First-principles data

ordered GaP0.4Sb0.6 [Imm2]
functional: r2SCAN
hole mass (harmonic mean over directions): 0.111 m_e